Simulation summary

We ran r²SCAN on IrPd₃Ga₄ in R3 and found that its real part of the dielectric function at 633 nm is 4.3 and its imaginary part of the relative permittivity at 633 nm is 17. We ran r²SCAN on Ti2PtC in R-3m and found that its lightness in the CIE L*a*b* color space is 72, its CIE a* is -2, its yellowness (b*) is -5 and its CIELAB chroma C* is 5.